crystal & symmetry & case & functional & remark & result \\
\hline
C vacancy near the interface of SiO2 on 4H-SiC(1-100) & - & in 4H-SiC, 5.6 Å from interface 1, site coordinated by 4 Si & DFT-HSE06 & one site in one model; a metastable level; this method missed its lab check & vertical (0 → -1) level relative to the valence band maximum of 4H-SiC 3.20 eV; Franck-Condon relaxation energy in charge state -1 after the vertical transition from 0 0.54 eV; vertical (-1 → 0) level relative to the valence band maximum of 4H-SiC 1.98 eV; Franck-Condon relaxation energy in charge state 0 after the vertical transition from -1 0.67 eV; offset ΔQ of the potential energy minima in the configuration coordinate diagram, 0/-1 3.0 amu^½ Å \\
amorphous oxide of In and Zn in the atomic ratio 5:1 & - & O atom (bonded to 4 In at 2.19 to 2.27 Å), quenched sample no. 1, free of defects & r2SCAN with semicore states & such values missed their lab check; a learned potential made the glass & ¹⁷O quadrupolar coupling constant C_Q 1.24 MHz \\
aqueous conversion of [Sn(C2O4)(OH)2(H2O)2] (octahedral, singlet, ligand bound by 2 carboxyl O) to [Sn(C2O4)(OH)2(H2O)3] (pentagonal bipyramidal, singlet, ligand bound by 2 carboxyl O) & - & balanced by liquid water; ligand, in any protonation state: oxalate & PBE0-D3(BJ)/SMD//B3LYP-D4 with no outer waters & not checked against measurements & standard Gibbs energy difference (products − reactants) at 25 °C 20.9 kJ mol⁻¹ \\
β-NbPd3 & - & relaxed using the r2SCAN functional, c the shortest axis and b the longest & r2SCAN + SOC & - & ⟨vF⟩ 3.98 ×10⁵ m/s \\
product complex (PC) for the abstraction InF3(g) + CH3(g) → InF2(g) + CH3F(g) & - & spin doublet & PW6B95-D3(BJ)//ωB97X-D3(BJ) & not checked against measurements & ΔH(298 K) relative to separated reactants -90.7 kJ mol⁻¹ \\
zinc-blende GaAs & F-43m & Be on Ga's site, charge -1, Td symmetry, local vibrational mode: the only one, 3-fold degenerate & HSE06 at r2SCAN's lattice & - & ω_harm (64-site cell, 1 k-point) 479 cm^-1 \\
Ti3B4 & Immm & - & DFT-HSE06 & not checked against measurements & total Fermi surface area, summed over both spins 20.7 Å⁻²; ⟨vF⟩ 6.05 ×10⁵ m/s; electronic density of states at the Fermi energy, N(EF) 0.221 states/(eV atom) \\
amorphous In-Ga-Zn oxide (In:Ga:Zn = 2:1:1) & - & Zn atom (bonded to 4 O; 2.01 Å from the defect) at an O vacancy (charge +2; the missing O was bonded to 2 Ga and 1 Zn; nearest metals Zn at 2.0 Å, Ga at 2.2 Å, Ga at 2.3 Å, Ga at 2.5 Å and Ga at 3.3 Å) & LAK on r2SCAN geometries & such values missed their lab check; a learned potential made the glass & ⁶⁷Zn quadrupolar coupling constant C_Q 25.8 MHz \\
rearranged, otherwise clean β-Ga2O3(010) slab with HBr adsorbed at an areal density of 7.3 nm⁻² & - & removal of one surface atom as H2O(g), lateral cell area of 1.37 nm² & HSE06//r2SCAN+rVV10 & not checked against measurements; a rebuilt layer, which a real surface needn't reach; an upper bound & removal energy at the easiest site found, with any ligands taken from the surface 1.83 eV \\
nickel disilicide & Fm-3m, #225 & Si(i) & DFT-PBEsol & the same calculation in r2SCAN missed its lab check on diffusion in compounds; its lowest form is Si on Ni's site plus Ni interstitial & Em 0.65 eV; migration barrier relative to the lowest metastable state along the path 0.50 eV \\
hydroxylated α-Al2O3(0001) surface with 15.3 bridging OH groups per nm² & - & adsorbed product of the step O-H* + AlMe2Cl → O-AlMeCl* + CH4, adsorbate coverage of 0.73 per nm² & r2SCAN on r2SCAN+rVV10 geometries & the product may have lower forms & adsorbate-induced vacuum level shift relative to the adsorbate-free surface 1.15 eV \\
a-InGaZnO (In:Ga:Zn = 1:1:2) & - & O atom (bonded to 2 In, 1 Ga and 1 Zn at 1.93 to 2.30 Å), quenched sample no. 5, free of defects & HSE06 on r2SCAN geometries & such values missed their lab check; a learned potential made the glass & ¹⁷O quadrupolar coupling constant C_Q -2.20 MHz \\
P42/nmc tetragonal HfO2 containing 37.5% tin on the metal sites & - & fully relaxed Hf20Sn12O64 supercell, one special quasi-random structure & DFT-PBEsol & the same calculation in r2SCAN+rVV10 missed its lab check; the tetragonal cell is distorted, and is tetragonal only on average; linear only in small fields & average clamped static dielectric constant 35.5; lowest principal static dielectric constant at constant strain 17.4; second-largest principal static permittivity at constant strain 41.7; highest principal static relative permittivity at constant strain 47.5 \\
Gd+Ta co-substituted Hf0.5Zr0.5O2 with the tetragonal P42/nmc structure (cation-site fractions: 12.5% Gd, 12.5% Ta) & - & fully relaxed Hf12Zr12Gd4Ta4O64 supercell, one special quasi-random structure & DFT (LDA) & not checked against measurements & average ion-clamped dielectric constant ε∞ 5.38 \\
the gas-phase dissociative electron attachment e⁻ + BCl3(PH3) → BCl3⁻ + PH3 & - & - & r2SCAN-D4//ωB97X-D3(BJ) & not checked against measurements & Eth (thermochemical, 0 K) -0.42 eV \\
the reaction CH3NCCH2* → CH3N* + CH2C* on Ru/Si-terminated CsCl-type RuSi(110) & - & - & r2SCAN+rVV10//rev-vdW-DF2 & the same calculation in rev-vdW-DF2 missed its lab check & forward activation barrier from the adsorbed reactant 1.05 eV; transition-state level on the energy profile, with the gas-phase reactant as zero -1.04 eV \\
silanol-terminated SiO2(101) in the α-cristobalite structure, αOH = 4.9 OH/nm² (single silanols only) & - & reaction O-H* + AlMe3 → O-AlMe2* + CH4 (first ligand exchange), 1.63 nm² slab cell & HSE06-D3(BJ)//r2SCAN+rVV10 & r2SCAN+rVV10 missed its lab check on barriers & activation barrier from the adsorbed state 0.51 eV; transition-state energy relative to the separated reactants -0.60 eV; energy barrier of the reverse surface reaction, from adsorbed products 1.98 eV \\
Al(C2H5)3F(a) → Al(C2H5)3(a) + F(a) on the Al-terminated (110) face of Al3Ti & - & - & harmonic transition-state theory on RPBE//rev-vdW-DF2 & only an estimate, as no saddle converged; a reactant or product has no intact minimum & log10 of the forward rate constant in s⁻¹ at 200 °C 6.2; log10 of the forward rate constant in s⁻¹ at 300 °C 7.5; log10 of the forward rate constant in s⁻¹ at 400 °C 8.4 \\
aqueous cleavage of the Si-O bond of SiH(OH)2-OSiH3 (a cluster model of hydrogen silsesquioxane) by water (helped by H3PO4) & - & 3 additional explicit H₂O, etchant at 1 mol L⁻¹, associative reaction path & LC-ωPBE-D3(BJ)/SMD//B3LYP-D4 & this method missed its lab check; in ωB97M-V/SMD it lies below a neighboring minimum, so is no barrier from that side & Gibbs free energy of the first transition state (Si-O bond formation) relative to the separated reactants at 25 °C 55.8 kJ mol⁻¹; ΔG of TS2 vs. separated reactants (H transfer, 25 °C) 75.0 kJ mol⁻¹; relative Gibbs energy of TS3 (Si-O scission and H transfer, 25 °C, separated reactants = 0) 72.9 kJ mol⁻¹ \\
AlH(CH3) adsorbed on (110)-oriented, Al/Ni-terminated NiAl after prior adsorption of 8.5 CO per nm² & - & simulation cell of 0.94 nm² in the surface plane & rev-vdW-DF2 & this method missed its lab check on clean surfaces; the layer rearranges into a higher form than its reference, and a lower one may exist; it binds differently on the clean surface & ΔΔE_ads vs. clean surface (positive = weaker binding) 0.61 eV \\
bare β-Si3N4(0001) & - & surface N atom (bonded to 2 Si, and to Si of the adsorbate; 0.1 Å below the adsorbate-free surface's top heavy atom) beside the adsorbed product of the step SiMe3(NMe2) → SiMe3* + NMe2*, coverage 0.67 per nm² & r2SCAN+rVV10 & the surface is metastable, as it has a lower form; the product may have lower forms & shortest N–Si bond 1.74 Å; maximum N–Si bond length 1.76 Å; substrate–adsorbate bond distance d(N–Si) 1.79 Å \\
wurtzite AlN doped with 25% In on the cation sites, with the dopants aligned in continuous columns along the c axis & - & fully relaxed Al36In12N48 supercell & r2SCAN+rVV10 & - & effective coordination number of aluminum 4.0; mean bond length around Al 1.904 Å; effective coordination number of indium 4.0; mean bond length around In 2.124 Å; effective coordination number of nitrogen 3.7; mean bond length around N 1.933 Å \\
Ge4 Na3 Pt4 & I-43m, #217 & relaxed using the r2SCAN functional & r2SCAN + Boltzmann transport with a constant relaxation time & this method missed its lab check on Hall coefficients for a constant mean free path & initial slope dρ_H/dB of the ordinary Hall resistivity at 295 K (negative if electron-like) 3.15 ×10⁻¹⁰ m³/C \\
bixbyite indium oxide & Ia-3, #206 & Ge(In)-N(O) associate, charge state 0, at the In site with 6 O neighbors at 2.18 Å & DFT-r2SCAN & - & QTAIM charge of a single In atom 3.4 Å away from the defect centre 1.93 e; O Bader charge averaged over 2 atoms located 3.4 Å from the center of the defect -1.29 e; QTAIM charge of a single In atom 3.5 Å away from the defect centre 1.93 e; QTAIM charge of a single O atom 3.5 Å away from the defect centre -1.29 e; QTAIM charge of a single O atom 3.7 Å away from the defect centre -1.29 e; QTAIM charge of a single In atom 4.1 Å away from the defect centre 1.93 e \\